DFT results

low-density a-InGaZnO4 (ρ = 5.53 g/cm³), In atom (bonded to 5 O; 4.00 Å from the defect) at an O vacancy holding one H (charge +1; as H on metal; the missing O was bonded to 1 Ga and 2 Zn; nearest metals Zn at 2.1 Å, Ga at 2.2 Å, Zn at 2.5 Å, Zn at 3.3 Å and Ga at 3.8 Å) by HSE06 on r2SCAN geometries (remark: such values missed their lab check, which had only other elements; a learned potential made the glass; includes a lasting rearrangement of the glass) => ¹¹⁵In NQCC (C_Q) -268 MHz